Simulation summary

Compound & Symmetry & System & Method & Result \\
\hline
Pb1 Se1 Sn1 Te1(11-20) & #160 & 6.6 Å film & DFT (PBEsol) & E_vac − E_CBM 4.1 eV \\
Al2 In1(10-10) & #164 & 15.9 Å film & DFT (PBEsol) & average DOS within approximately ±0.2 eV of the Fermi level 0.430 states/eV per atom \\